Simulation summary

* hydroxylated monoclinic HfO2(-111), with 2.3 terminal OH and 2.3 bridging OH per nm², C atom (in C6H14O2Ti; bonded to H, O and 2 C; C-O 1.42 Å, C-C 1.52 Å) of the adsorbed product of the step O-H* + O-Ti(OiPr)3* → (O)2Ti(OiPr)2* + iPrOH (earlier: Ti(OiPr)4 binds at O-H and loses OiPr as iPrOH), coverage 0.76 per nm²: HSE06 ΔSCF on r2SCAN+rVV10 geometries (remark: its lab check passed, but had no case like this; the product may have lower forms) BE(C 1s) relative to E_vac of the surface prior to adsorption (single-line experimental calibration) 291.71 eV
* α-quartz SiO2(0001) with 9.7 geminal silanols per nm², C atom (in C6H20AlN3; bonded to 3 H and N; C-N 1.45 Å) of reacted Al(NMe2)3 (turned into C6H20AlN3 (with H2 from the slab, on O)), coverage 0.70 per nm²: r2SCAN ΔSCF on r2SCAN+rVV10 geometries (remark: its lab check passed, but had no case like this; other products may be lower) BE(C 1s) relative to E_vac of the surface prior to adsorption (single-line experimental calibration) 291.18 eV
* Cu(111) (clean surface), C atom (in a molecule with no bond to the surface; bonded to 3 H and C; one of 3 alike) of intact adsorbed NEt3, θ = 1.14 nm⁻²: r2SCAN ΔSCF on r2SCAN+rVV10 geometries (remark: its lab check passed, but had no case like this; the hole is probably overscreened in this small cell; a charge-transfer final state, so the main line may lie higher) BE(C 1s) relative to the Fermi edge with single-line experimental calibration 284.93 eV
* Ru(0001) (clean surface), C atom (bonded to 2 H and 2 C) of intact adsorbed Si(nPr)(OMe)3, θ = 0.63 nm⁻²: PBEsol ΔSCF on r2SCAN+rVV10 geometries (remark: its lab check passed, but had no case like this) BE(C 1s) relative to the Fermi edge with single-line experimental calibration 284.78 eV
* bare GaN(10-10), C atom (bonded to O and 2 C) of intact adsorbed hexafluoroacetylacetone (enol), coverage 1.01 per nm²: PBEsol ΔSCF on r2SCAN+rVV10 geometries (remark: its lab check passed, but had no case like this; at best metastable, as a reacted form is lower; less sure, as electrons probably drifted into a level that the hole pulls down) BE(C 1s) relative to E_vac of the surface prior to adsorption (single-line experimental calibration) 291.92 eV
* Pt(111) (clean surface), C atom (bonded to 3 H and Si; one of 2 alike) of intact adsorbed SiMe2(NMe2)2, θ = 0.94 nm⁻²: PBEsol ΔSCF on r2SCAN+rVV10 geometries (remark: its lab check passed, but had no case like this) BE(C 1s) relative to the Fermi edge with single-line experimental calibration 284.17 eV
* bare W(110), C atom (bonded to 2 H, N and C; one of 2 alike) of intact adsorbed trimethyl(pyrrolidino)silane, coverage 0.88 per nm²: PBEsol ΔSCF on r2SCAN+rVV10 geometries (remark: its lab check passed, but had no case like this) BE(C 1s) relative to the Fermi edge with single-line experimental calibration 285.67 eV
* hydroxylated m-ZrO2(-111) slab with 4.5 bridge-bonded OH per nm² of surface, C atom (bonded to 2 H, N and C; one of 4 alike) of intact adsorbed SiH2(NEt2)2, θ = 0.75 nm⁻²: r2SCAN ΔSCF on r2SCAN+rVV10 geometries (remark: its lab check passed, but had no case like this; a bond of the surface opens) BE(C 1s) relative to E_vac of the surface prior to adsorption (single-line experimental calibration) 289.93 eV
* clean (001) face of TiSi2 in the C54 structure, C atom (bonded to 3 H and B, and to Ti of the surface; one of 2 alike) of intact adsorbed BMe3, θ = 0.64 nm⁻²: RPBE ΔSCF on r2SCAN+rVV10 geometries (remark: its lab check passed, but had no case like this; the thin slab distorts; the surface is metastable, as it has a lower form; a bond of the surface opens) BE(C 1s) relative to the Fermi edge with single-line experimental calibration 284.30 eV
* TiN(111), with a full layer of NH in the places of the next N, C atom (in C6H18N3Zr; bonded to 3 H and N; one of 6 alike) of the adsorbed product of the step N-H* + Zr(NMe2)4 → N-Zr(NMe2)3* + HNMe2, coverage 1.08 per nm²: PBEsol ΔSCF on r2SCAN+rVV10 geometries (remark: its lab check passed, but had no case like this; an idealized termination; the product may have lower forms; the hole is probably overscreened in this small cell) BE(C 1s) relative to the Fermi edge with single-line experimental calibration 286.04 eV
* bare Co(0001), C atom (in C2H5Zn; bonded to 2 H, C and Zn) of the adsorbed product of the step ZnEt2 → ZnEt* + Et*, coverage 1.19 per nm²: PBEsol ΔSCF on r2SCAN+rVV10 geometries (remark: its lab check passed, but had no case like this; the product may have lower forms; the hole is probably overscreened in this small cell) BE(C 1s) relative to the Fermi edge with single-line experimental calibration 283.40 eV
* bare, unpassivated (100) MgO, C atom (bonded to H, O and 2 C; one of 4 alike) of intact adsorbed Ti(OiPr)4, θ = 0.57 nm⁻²: r2SCAN ΔSCF on r2SCAN+rVV10 geometries (remark: its lab check passed, but had no case like this) BE(C 1s) relative to E_vac of the surface prior to adsorption (single-line experimental calibration) 290.79 eV
* clean Si(111)(2×2), adatom–rest-atom model, C atom (bonded to 3 H and Si; C-Si 1.87 Å) of intact adsorbed SiMe3(NMe2), θ = 0.65 nm⁻²: r2SCAN ΔSCF on r2SCAN+rVV10 geometries (remark: its lab check passed, but had no case like this; the real surface's full reconstruction is left out) BE(C 1s) relative to E_vac of the surface prior to adsorption (single-line experimental calibration) 290.59 eV
* Ta(110) (clean surface), C atom (in C5O5W; bonded to O and W, and to 3 Ta of the surface; one of 3 alike) of reacted W(CO)6 (split into C5O5W (on Ta) and CO (on Ta)), θ = 0.81 nm⁻²: r2SCAN ΔSCF on r2SCAN+rVV10 geometries (remark: its lab check passed, but had no case like this; other products may be lower) BE(C 1s) relative to the Fermi edge with single-line experimental calibration 284.40 eV
* Pd(111) (clean surface), C atom (in C2H5Zn; bonded to 2 H, C and Zn) of the adsorbed product of the step ZnEt2 → ZnEt* + Et*, θ = 0.95 nm⁻²: PBEsol ΔSCF on r2SCAN+rVV10 geometries (remark: its lab check passed, but had no case like this; the product may have lower forms) BE(C 1s) relative to the Fermi edge with single-line experimental calibration 283.01 eV
* bare β-Si3N4(0001), C atom (bonded to 2 H, C and Ga; one of 2 alike) of intact adsorbed GaEt3, coverage 0.67 per nm²: HSE06 ΔSCF on r2SCAN+rVV10 geometries (remark: its lab check passed, but had no case like this; the surface is metastable, as it has a lower form; partly dissociated, with a bond stretched by over 18%; at best metastable, as a reacted form is lower) BE(C 1s) relative to E_vac of the surface prior to adsorption (single-line experimental calibration) 289.87 eV